DFT results

Crystal & Symmetry & Case & Theory & Remark & Result & lab value \\
\hline
B2 Co3 Mn1 & #42 & - & PBEsol & - & average DOS within approximately ±0.2 eV of the Fermi level 0.901 states/eV per atom; DOS spin polarization near EF -14.16 %; maximum local spin moment 2.134 μ_B & - \\
SiO2 & Cmc21 & - & SevenNet-l3i5 (machine-learned potential) & - & E_form -2.80 eV per atom & SiO2 (phase not stated): formation enthalpy -910.7 kJ/mol (298 K) \\
Pb1 S1 Se1 Sn1 & #11 & - & AM05 & - & theoretical HOMO-LUMO gap 0.033 eV & - \\
LaYCu2Si2 & P-3m1 & - & PBEsol & without LO-TO splitting & ω_max(Γ) 319 cm^-1 & - \\
D022 NbAl3 & I4/mmm & - & r2SCAN & - & a-axis lattice constant 3.830 Å; c 8.569 Å & a = 3.841, c = 8.641 Å \\
Ge5 O16 Pb7 & #6 & - & r2SCAN & doubtful: two programs disagree under PBEsol & theoretical bandgap 0.51 eV & - \\
C1 Ge7 & #215 & - & PBEsol & - & calculated Vickers hardness (empirical relation) 7.532 GPa; polycrystalline longitudinal elastic wave velocity vl 5.247 km/s; transverse acoustic velocity vT in polycrystalline form 3.025 km/s; Debye temperature (elastic) 369.5 K & - \\
Ba3 Na1 O6 Ru1 & #167 & iron substitutional on ruthenium (FeRu), 1 in 4 & HSE06 & not the ground state; doubtful: two programs disagree under PBEsol & maximum local spin moment 2.916 μ_B & - \\
CaSe2O5 (calcium pyroselenite) & #15 & (001) surface plane, 8.0 Å film & HISS & - & theoretical bandgap 5.86 eV & - \\
La2 Pt2 Y1 & #127 & neutral platinum vacancy (VPt), 30-atom cell, from the pure elements & HSE06 & doubtful: it includes the strain energy of another functional's geometry & formation energy E_f 2.77 eV & - \\
Cs2PtF4Cl2 & I4/mmm & (100) surface, 10.4 Å film & HSE06 & - & theoretical bandgap 3.70 eV & - \\
As2 Ga4 N1 Sb1 & #121 & (100) surface plane, 8.3 Å film & r2SCAN & - & average nearest-neighbor distance 2.188 Å & - \\
GeSi7 & R-3m & - & MN12-SX & - & average DOS within approximately ±0.4 eV of the Fermi level 0.394 states/eV per atom & - \\
Sr2SnO4 (distrontium stannate) & #70 & - & PBEsol & - & volume 17.4 A^3/atom & - \\
As1 La8 S3 Se4 & #166 & neutral lanthanum vacancy (VLa) (next to 1 As, 2 S and 3 Se), 32-atom cell & r2SCAN & - & mean radial shift ⟨Δr⟩ of the defect's first neighbours (negative if inward) 0.039 Å; maximum host-atom displacement 0.097 Å & - \\
As6 Os1 Ru8 & #148 & - & SevenNet-0 (machine-learned potential) & - & G_VRH 21.54 GPa; isotropic Young's modulus in the Voigt–Reuss–Hill (VRH) scheme 62.13 GPa; maximum zone-centre vibrational frequency of the computational cell 224.4 cm^-1; mixing enthalpy with respect to P-3m1 Ru3As2 and P-3m1 Os3As2 -4.953 meV per atom; Poisson's ratio (Hill) 0.442; polycrystalline longitudinal elastic wave velocity vl 4.530 km/s & - \\